Simulation summary

r²SCAN+U gives CoVO₃ [P-1] (remark: without LO-TO splitting) a highest-frequency Γ mode without LO–TO splitting of 702 cm^-1.